[r2SCAN meta-GGA] RuZr₂Si₂ (space group Immm, #71): longest distance from Si to its first shell of neighbours = 2.414 Å
[r2SCAN meta-GGA] SnSiO₄ (space group Cmmm, #65), (010) in-plane biaxial strain of +1%: longest distance from Si to its first shell of neighbours = 1.874 Å, strain normal to the (010) plane = -0.219 %
[r2SCAN meta-GGA] orthorhombic NiSi (space group Pnma, #62), (100) in-plane biaxial strain of +2%: longest distance from Si to its first shell of neighbours = 2.660 Å, strain normal to the (100) plane = -1.653 %
[r2SCAN meta-GGA] sinoite (Si₂N₂O), (100) in-plane biaxial strain of +1.6%: longest distance from Si to its first shell of neighbours = 1.740 Å, strain normal to the (100) plane = -0.708 %